Calculated properties

Crystal	System	Theory	Remark	Result
aqueous cleavage of the Si-O bond of SiF2-O in the ring SiF2O(SiH2O)4 (a cluster model of SiO2) by water	associative route in pure H₂O, 3 explicit waters in addition to the reactants	ωB97M-V/SMD//B3LYP-D4	this method missed its lab check	ΔE_elec of the reactant complex vs. separated reactants -31.5 kJ mol⁻¹; relative electronic energy of TS1 (Si–O bond forming, separated reactants = 0) -22.0 kJ mol⁻¹; electronic energy of intermediate 1 (adduct) referenced to the infinitely separated reactants -37.3 kJ mol⁻¹; ΔE(TS2, H transfer) relative to separated reactants -30.1 kJ mol⁻¹; INT2 (adduct) electronic energy relative to infinitely separated reactants -36.1 kJ mol⁻¹; electronic energy of the hydrogen-transfer transition state (TS3) referenced to the infinitely separated reactants -14.2 kJ mol⁻¹
aqueous-phase silicon–nitrogen bond scission by two HF in silicon nitride modeled as the Si(OH)₃-NH₂ cluster	microsolvated by 3 additional H2O, c(preassociated etchant) = 1 mol/L, associative path	ωB97M-V/SMD//B3LYP-D4	this method missed its lab check	ΔE_elec of the reactant complex vs. separated reactants -75.2 kJ mol⁻¹; electronic energy of TS1 (Si–F bond formation and H transfer) relative to the separated reactants -73.8 kJ mol⁻¹; relative electronic energy of the adduct intermediate (separated reactants set to zero) -127.4 kJ mol⁻¹; electronic energy of the silicon–nitrogen bond cleavage transition state (TS2) referenced to the infinitely separated reactants -91.9 kJ mol⁻¹; electronic energy ΔE of the product complex referenced to the free reactants -153.6 kJ mol⁻¹
the aqueous oxidation of the Si-H bond of Si(SiH3)3-H (a cluster model of silicon) by H2O2	3 further explicit waters, etchant at 1 mol/L, multistep oxidation	ωB97M-V/SMD//B3LYP-D4	this method missed its lab check	ΔE_elec of the reactant complex vs. separated reactants -22.7 kJ mol⁻¹; TS1 electronic energy relative to infinitely separated reactants (Si-O bond forming, 2 H transfers) 63.2 kJ mol⁻¹; relative electronic energy of the adduct intermediate (separated reactants set to zero) 64.1 kJ mol⁻¹; electronic energy of the second transition state relative to the separated reactants (H-O forms, Si-H breaks and O-O breaks) 106.1 kJ/mol; electronic energy ΔE of the product complex referenced to the free reactants -434.1 kJ mol⁻¹
Ga–N bond cleavage in Ga(OH)₂(H₂O)-NH₂ (a cluster model of GaN) by HCl in aqueous solution	1 M pre-complexed etchant, +3 explicit H2O, new metal-ligand bond forms first	ωB97M-V/SMD//B3LYP-D4	this method missed its lab check; includes the metal's uptake of water; the metal may hold too few waters	ΔE_elec of the reactant complex vs. separated reactants -81.5 kJ mol⁻¹; relative electronic energy of TS1 (Ga–Cl bond forming, separated reactants = 0) -77.3 kJ mol⁻¹; ΔEel of the intermediate vs. separated reactants (scissile bond intact, new non-aqua ligand on the metal) -98.5 kJ mol⁻¹; electronic energy of the gallium–nitrogen bond cleavage transition state (TS2) referenced to the infinitely separated reactants -49.9 kJ mol⁻¹; electronic energy ΔE of the product complex referenced to the free reactants -100.8 kJ mol⁻¹
the aqueous oxidation of the Si-Si bond of SiF-Si under the dimer of a nine-atom cage cut from Si(100) and capped with H (a cluster model of silicon) by H2O2	3 further explicit waters, etchant at 1 mol/L, multistep oxidation	ωB97M-V/SMD//B3LYP-D4	this method missed its lab check	ΔE_elec of the reactant complex vs. separated reactants -25.9 kJ mol⁻¹; electronic energy of TS1 (Si–O bond formation and H transfer) relative to the separated reactants 18.8 kJ mol⁻¹; relative electronic energy of the adduct intermediate (separated reactants set to zero) 5.1 kJ mol⁻¹; electronic energy of the second transition state relative to the separated reactants (Si-O forms, Si-Si breaks, O-O breaks and 2 H transfers) 29.3 kJ/mol; electronic energy ΔE of the product complex referenced to the free reactants -547.5 kJ mol⁻¹
aqueous cleavage of the Si-O bond of SiF3-OSi(CH3)3 (a cluster model of a silylated oxide or low-k film) by water	associative route in pure H₂O, 3 explicit waters in addition to the reactants	ωB97M-V/SMD//B3LYP-D4	this method missed its lab check	ΔE_elec of the reactant complex vs. separated reactants -23.7 kJ mol⁻¹; electronic energy of the first transition state relative to the separated reactants (2 Si-O bonds form) 14.6 kJ/mol; electronic energy of intermediate 1 (adduct) referenced to the infinitely separated reactants -39.3 kJ mol⁻¹; electronic energy of TS2 (Si-O bond cleavage and H transfer) relative to the separated reactants -4.9 kJ mol⁻¹; INT2 (adduct) electronic energy relative to infinitely separated reactants -37.1 kJ mol⁻¹; electronic energy of the hydrogen-transfer transition state (TS3) referenced to the infinitely separated reactants -20.5 kJ mol⁻¹
aqueous cleavage of the B-O bond of B(OH)2-OSi(OH)3 (a cluster model of borosilicate glass) by NH2OH (by its O)	with 3 extra explicit water molecules and 1 M etchant, via an associative route	ωB97M-V/SMD//B3LYP-D4	this method missed its lab check	ΔE_elec of the reactant complex vs. separated reactants -52.9 kJ mol⁻¹; relative electronic energy of TS1 (B–O bond forming, separated reactants = 0) -33.7 kJ mol⁻¹; electronic energy of intermediate 1 (adduct) referenced to the infinitely separated reactants -69.0 kJ mol⁻¹; ΔE(TS2, H transfer) relative to separated reactants -13.1 kJ mol⁻¹; INT2 (adduct) electronic energy relative to infinitely separated reactants -16.9 kJ mol⁻¹; electronic energy ΔE of the third TS (rupture of the B–O bond) measured from the isolated reactants -15.9 kJ mol⁻¹
the aqueous cleavage of the Si-Si bond of Si(SiH3)(OH)2-SiH3 (a cluster model of silicon) by two HF	3 further explicit waters, etchant at 1 mol/L, its parts already together, associative path	ωB97M-V/SMD//B3LYP-D4	this method missed its lab check	ΔE_elec of the reactant complex vs. separated reactants -34.6 kJ mol⁻¹; TS1 electronic energy relative to infinitely separated reactants (Si-F bond forming, 3 H transfers) -9.2 kJ mol⁻¹; relative electronic energy of the adduct intermediate (separated reactants set to zero) -14.0 kJ mol⁻¹; electronic energy of the second transition state relative to the separated reactants (Si-Si breaks and 3 H transfers) 16.1 kJ/mol; electronic energy ΔE of the product complex referenced to the free reactants -168.5 kJ mol⁻¹
aqueous oxidation of the Si-Ge bond of SiH-Ge at a corner of a ten-atom cage cut from silicon and capped with H, as on a (111) face, with Si elsewhere (a cluster model of SiGe) by HO2⁻	reactants plus 3 explicit H2O, etchant conc. 1 M, multistep oxidative route	ωB97M-V/SMD//B3LYP-D4	this method missed its lab check	ΔE_elec of the reactant complex vs. separated reactants -27.6 kJ mol⁻¹; relative electronic energy of TS1 (Si–O bond forming, separated reactants = 0) -23.7 kJ mol⁻¹; relative electronic energy of the adduct intermediate (separated reactants set to zero) -52.8 kJ mol⁻¹; electronic energy of the second transition state relative to the separated reactants (Ge-O forms, Si-Ge breaks and O-O breaks) 6.0 kJ/mol; electronic energy ΔE of the product complex referenced to the free reactants -445.1 kJ mol⁻¹
the aqueous cleavage of the Si-N bond of Si(OH)3-NHCH3 (a cluster model of SiCN) by HF with H3O⁺	3 further explicit waters, etchant at 1 mol/L, its parts already together, associative path	ωB97M-V/SMD//B3LYP-D4	this method missed its lab check	ΔE_elec of the reactant complex vs. separated reactants -101.9 kJ mol⁻¹; electronic energy of TS1 (Si–F bond formation and H transfer) relative to the separated reactants -90.2 kJ mol⁻¹; relative electronic energy of the adduct intermediate (separated reactants set to zero) -152.3 kJ mol⁻¹; electronic energy of TS2 (Si-N bond cleavage and H transfer) relative to the separated reactants -106.0 kJ mol⁻¹; electronic energy ΔE of the product complex referenced to the free reactants -201.8 kJ mol⁻¹
the aqueous cleavage of the Si-Si bond of SiHF-Si on an edge of a ten-atom cage cut from silicon and capped with H, as on a (100) face (a cluster model of silicon) by F⁻	3 further explicit waters, etchant at 1 mol/L, associative path	ωB97M-V/SMD//B3LYP-D4	this method missed its lab check	ΔE_elec of the reactant complex vs. separated reactants -26.0 kJ mol⁻¹; electronic energy of intermediate 1 (adduct) referenced to the infinitely separated reactants -72.6 kJ mol⁻¹; relative electronic energy of the second intermediate (bond cleaved, new group at the center, separated reactants set to zero) -27.0 kJ mol⁻¹; electronic energy of TS3 (Si–O bond formation) relative to separated reactants -24.5 kJ mol⁻¹; electronic energy of the third intermediate relative to the separated reactants (with the bond broken and a new group on the center) -30.9 kJ/mol; ΔE_elec of hydrogen-transfer TS4 relative to infinitely separated reactants -14.5 kJ mol⁻¹
the aqueous cleavage of the Si-C bond of Si(OH)3-C(SiH3)3 (a cluster model of SiC or SiCO) by HF	3 further explicit waters, etchant at 1 mol/L, associative path	ωB97M-V/SMD//B3LYP-D4	this method missed its lab check	ΔE_elec of the reactant complex vs. separated reactants -37.6 kJ mol⁻¹; relative electronic energy of TS1 (Si–F bond forming, separated reactants = 0) -1.4 kJ mol⁻¹; electronic energy of intermediate 1 (adduct) referenced to the infinitely separated reactants -23.3 kJ mol⁻¹; relative electronic energy of the second intermediate (bond cleaved, new group at the center, separated reactants set to zero) 50.8 kJ mol⁻¹; electronic energy of the third transition state (3 hydrogen transfers) with respect to the isolated reactants 57.1 kJ mol⁻¹; electronic energy ΔE of the product complex referenced to the free reactants -127.1 kJ mol⁻¹
H₃O⁺-assisted cleavage of the Ge–O bond by HF in water for the Ge(OH)₂F-OGe(OH)₃ cluster model of GeO₂	microsolvated by 3 additional H2O, c(preassociated etchant) = 1 mol/L, associative path	ωB97M-V/SMD//B3LYP-D4	this method missed its lab check	ΔE_elec of the reactant complex vs. separated reactants -67.3 kJ mol⁻¹; relative electronic energy of TS1 (Ge–F bond forming, separated reactants = 0) -49.4 kJ mol⁻¹; electronic energy of intermediate 1 (adduct) referenced to the infinitely separated reactants -84.6 kJ mol⁻¹; ΔE(TS2, H transfer) relative to separated reactants -70.9 kJ mol⁻¹; INT2 (adduct) electronic energy relative to infinitely separated reactants -79.3 kJ mol⁻¹; electronic energy ΔE of the product complex referenced to the free reactants -89.4 kJ mol⁻¹
cleavage of the Si–O bond by aqueous HF₂⁻ in the Si(OH)₃-OSiH₃ cluster model of SiO₂	no further explicit waters, etchant at 1 mol/L, associative path	ωB97M-V/SMD//B3LYP-D4	this method missed its lab check; with so few waters the separated reactants lie too high, so the etchant seems too reactive	ΔE_elec of the reactant complex vs. separated reactants -48.3 kJ mol⁻¹; relative electronic energy of TS1 (Si–F bond forming, separated reactants = 0) -23.9 kJ mol⁻¹; relative electronic energy of the adduct intermediate (separated reactants set to zero) -44.4 kJ mol⁻¹; electronic energy of TS2 (Si-O bond cleavage and H transfer) relative to the separated reactants -21.6 kJ mol⁻¹; electronic energy ΔE of the product complex referenced to the free reactants -77.0 kJ mol⁻¹
Si–N bond scission by N(CH₃)₄⁺/OH⁻ in water for the Si(NH₂)₃-N(SiH₃)₂ cluster model of silicon nitride	microsolvated by 3 additional H2O, c(preassociated etchant) = 1 mol/L, associative path	ωB97M-V/SMD//B3LYP-D4	this method missed its lab check	ΔE_elec of the reactant complex vs. separated reactants -44.7 kJ mol⁻¹; relative electronic energy of TS1 (Si–O bond forming, separated reactants = 0) -12.6 kJ mol⁻¹; relative electronic energy of the adduct intermediate (separated reactants set to zero) -52.9 kJ mol⁻¹; electronic energy of TS2 (Si-N bond cleavage and H transfer) relative to the separated reactants -24.1 kJ mol⁻¹; electronic energy ΔE of the product complex referenced to the free reactants -87.0 kJ mol⁻¹
reaction of the F⁻ anion with Si(OH)₃–NHSi(CH₃)₃ (model compound for SiCN) that cleaves the Si–N linkage in water	with 3 extra explicit water molecules and 1 M etchant, via an associative route	ωB97M-V/SMD//B3LYP-D4	this method missed its lab check	ΔE_elec of the reactant complex vs. separated reactants -67.5 kJ mol⁻¹; relative electronic energy of TS1 (Si–F bond forming, separated reactants = 0) -36.8 kJ mol⁻¹; electronic energy of intermediate 1 (adduct) referenced to the infinitely separated reactants -46.9 kJ mol⁻¹; ΔE(TS2, H transfer) relative to separated reactants -11.9 kJ mol⁻¹; INT2 (adduct) electronic energy relative to infinitely separated reactants -33.4 kJ mol⁻¹; electronic energy of the hydrogen-transfer transition state (TS3) referenced to the infinitely separated reactants -25.6 kJ mol⁻¹